Calculated properties

Formula; Space group; System; Method; Remark; Result
cubic Ir4YCa; F-43m, no. 216; -; r²SCAN; -; net magnetization 0.0 μB/atom
orthorhombic Au2Ta; Immm, no. 71; helium in an interstitial position; r²SCAN; -; "binding energy of an extra helium atom to the host lattice -3.74 eV; volume occupied by a single inserted He atom 11.3 Å3; M_tot(host cell + one He atom) − M_tot(host cell) 0.00 μB"
body-centered tetragonal indium; -; -; r²SCAN; -; formation energy from the elements 0.0 eV per atom
monoclinic InCoHf2(100) surface; C2/m, no. 12; without spin polarization; r2SCAN+rVV10; -; E_vac − E_F 3.1 eV
InGaAsP; R3m; -; HSE06 with spin-orbit coupling; -; calculated VBM–CBM gap 1.1 eV
tetragonal Mn2ThGe2; I4/mmm, no. 139; -; r²SCAN; -; "crystal density 8.58 g/cm3; decomposition energy ΔE_d (compound minus competing phases) -126 meV per atom; E_coh per atom 4.63 eV per atom; total density of states (TDOS) at E_F 0.26 per eV per atom"
LaAs5; P21/m; (110) surface; r²SCAN; -; E_surf 0.4 J/m2
tetragonal IrFe4(101) surface; I4/m, no. 87; -; r²SCAN; -; E_surf 2.6 J/m2
tetragonal SnZnCuAgTe4(112) surface; I-4, no. 82; -; r²SCAN; on the Te side of (112), next to Ag and Te; adsorption energy ΔE_ads of H2 dissociated into neighboring fragments, calculated with r2SCAN 0.09 eV
rhombohedral tricalcium uranate(01-12) surface; R-3, no. 148; -; r²SCAN; -; r2SCAN molecular adsorption energy of H2 -0.19 eV
rhombohedral GaCdSbS; R3m, no. 160; -; r²SCAN; -; "shear modulus 26 GPa; Young's modulus of elasticity 69 GPa"
tetragonal Ta8Ti; I4/mmm, no. 139; -; r2SCAN+rVV10; -; "crystal density 15.53 g/cm3; decomposition energy ΔE_d (compound minus competing phases) 35 meV per atom; E_coh per atom 7.93 eV per atom; total density of states (TDOS) at E_F 1.41 per eV per atom"
triclinic SnZn15Si8O32; P1, no. 1; -; r2SCANh; -; formation energy from the elements -2.2 eV per atom
monoclinic gallium niobate; C2/m, no. 12; neutral oxygen monovacancy, at the O-rich extreme; r²SCAN; -; energy of formation 5.4 eV
tetragonal BiSnLa(111) surface; P4/nmm, no. 129; -; r2SCAN+rVV10; -; E_vac − E_F 3.9 eV
orthorhombic BZBP; Pmn2_1, no. 31; -; r2SCAN+U ΔSCF, scaled to measurement; -; predicted lowest Ce³⁺ 4f → 5d excitation energy 4.01 eV
orthorhombic BeFeNb; Imma, no. 74; -; r²SCAN; -; net magnetization 0.0 μB/atom
CuC2S2O6F6; P-1; -; r2SCAN+U+rVV10; -; net magnetization 0.0 μB/atom
hexagonal SnTi3N2; P6_3/mmc, no. 194; -; r²SCAN; -; "crystal density 6.37 g/cm3; decomposition energy ΔE_d (compound minus competing phases) 33 meV per atom; E_coh per atom 5.88 eV per atom; total density of states (TDOS) at E_F 0.60 per eV per atom"
gallium arsenide; -; tin substituting for gallium; a hydrogen-like model (on r2SCAN's band mass); a hydrogen-like estimate; "donor ionization energy ΔE_D from the conduction band edge 0.01 eV; distance of the deepest charge transition level from the closer band edge 0.01 eV"
monoclinic HgAg2GeSeS3(001) surface; Cm, no. 8; -; r2SCAN+rVV10; may be polar; E_surf 1.0 J/m2
rhombohedral Ge2Te3; R-3m, no. 166; -; r2SCAN+D4; -; V/N 28 Å³ per atom
Hf2Ti3Si4; P21/c; (100) surface; r²SCAN; -; E_vac − E_F 5.0 eV
rhombohedral TaNaN2; R-3m, no. 166; -; HSE06; -; calculated minimum direct energy gap 2.93 eV